Computed values

BaPtN (P42/mmc, no. 131) by LDA => electronic density of states near the Fermi level (within about 0.2 eV) 0.280 states/eV per atom, polycrystalline shear modulus in the Voigt-Reuss-Hill approximation 49.78 GPa, E_VRH 130.7 GPa, elastic modulus C11 296.4 GPa, elastic modulus C12 63.22 GPa, elastic modulus C13 61.07 GPa
ZrPd3Si5 (Imm2, no. 44) by MACE-MPA-0 (machine-learned potential) (remark: without LO-TO splitting) => highest Γ-point phonon frequency 296 cm⁻¹
Pb4SnS5 (R-3m, no. 166), +4.5% shear, axes [11-20] and [1-100] by PET-OMAD-S (machine-learned potential) => total energy per atom referenced to zero strain 4.713 meV/atom, τ 1.328 GPa
TiZr3S4Se4 (P3m1, no. 156) by PBEsol+DMFT => largest lasting magnetic moment of any d shell in the paramagnetic regime 0.067 μ_B, instantaneous d-shell moment (maximum over sites) 1.442 μ_B
Ge2SnS3 (P-3m1) by r²SCAN => atomic volume 21.2 Å^3/atom
ilmenite-type ZnTiO3 (R-3, no. 148), uniaxially strained by -1% along [0001] by rigid-ion Morse (force field) => total energy per atom referenced to zero strain 0.816 meV/atom, uniaxial stress σ (positive in tension) -2.564 GPa
CrAl (Fd-3m, no. 227) by r²SCAN => atomic volume 13.8 Å^3/atom
K2LiAg3V2O8 (P-4, no. 81), (001) biaxial strain, ε = +2% by evGW0@PBEsol => theoretical minimum direct band gap 3.441 eV
Sr3Al2O6 (I4/mmm, no. 139) by PBEsol => directionally averaged hole effective mass (harmonic mean) 1.054 m_e
Na4Ba2SrCaBi4 (C2/m, no. 12) by DD-RSH-CAM => theoretical E_gap 0.46 eV
Sc4Mn4PbSi3 (I4mm, no. 107), FM state by HSE06 => magnetization M 1.29 μB per atom
CaTiPb2O6 (F-43m, no. 216) by LDA => atomic volume 13.0 Å^3/atom
In3AlO6 (Cmc21, no. 36) by PBEsol => min. optical phonon freq. at Γ (imag. as negative) 77.50 cm⁻¹
Mn4Co5 (I4/mmm, no. 139), uniaxially strained by +1.2% along [100] by r²SCAN => magnetization M 2.53 μB per atom
NbTa5Mo6 (Immm, no. 71), +1.8% shear, axes [001] and [010] by HSE06 => theoretical E_gap 0.00 eV
C8H26Al2N4 (P-1), +1% biaxial strain in the (001) plane by HSE06+D3 => maximum distance from C to its first-shell neighbors 1.102 Å
Cd2Hg3S5 (R3m), +2.4% uniaxial strain along [1-100] by HSE06 => unit cell dimension a 4.247 Å, unit-cell edge length c 50.91 Å, ρ 6.295 g cm⁻³, average nearest-neighbor distance 2.564 Å, min. Hg–1NN distance 2.570 Å, maximum distance from Hg to its first-shell neighbors 2.574 Å
Zr2CoRh (Cmmm, no. 65) by PBEsol => formation energy -0.53 eV/atom
HfAg (P4/nmm, no. 129) by SevenNet-l3i5 (machine-learned potential) => elastic modulus C44 56.94 GPa, νH 0.367, longitudinal sound velocity vl (polycrystalline) 3.626 km/s, transverse acoustic velocity vT in polycrystalline form 1.662 km/s, Debye temperature (elastic) 206.3 K
Ni3In2Te2 (C2/m), +1% biaxial strain in the (100) plane by vdW-DF-C09 => electronic density of states near the Fermi level (within about 0.2 eV) 0.516 states/eV per atom, total energy per atom referenced to zero strain 1.669 meV/atom, average of the two in-plane principal stresses (tension taken as positive) 1.183 GPa
BaZn2As2 (P-3m1), +1% biaxial strain in the (0001) plane by PBEsol (remark: doubtful: the gap is so narrow that the bands may be crossed or inverted) => theoretical minimum direct band gap 0.180 eV
Ba2AgAuTe2F2 (P-4m2, no. 115) by PBEsol => formation energy -1.95 eV/atom
Sn3Pb3Se5Te (P4mm, no. 99) by MS-PBEl (remark: doubtful: it includes the strain energy of another functional's geometry) => formation energy -0.38 eV/atom
MgPbSe2 (P4/mmm, no. 123) by BEEF-vdW (remark: without LO-TO splitting) => highest Γ-point phonon frequency 128 cm⁻¹
BaNa6Sb (R-3m) by r²SCAN => formation energy -0.18 eV/atom
Pt2CuAl4 (R-3m) by PBEsol => atomic volume 15.1 Å^3/atom
GaBN2 (P-4m2, no. 115) by SCAN => theoretical minimum direct band gap 4.106 eV
CdSr2MoO5 (Immm) by PBEsol => formation energy -2.19 eV/atom
Zn2SnGeAsSb3 (P1, no. 1), pressurized to 1.5 GPa by TM (remark: doubtful: so small a gap may close between the k-points) => theoretical E_gap 0.05 eV
CsAlTe2 (Immm, no. 71), pressurized to 2 GPa by AM05 => theoretical E_gap 1.40 eV
PdO2F2 (P-1), at 2 GPa by DD-RSH-CAM => theoretical minimum direct band gap 3.229 eV
Cu2CoSiSe4 (Pmn21, no. 31) by MACE-MPA-0 (machine-learned potential) (remark: not the ground state; without LO-TO splitting) => highest Γ-point phonon frequency 354 cm⁻¹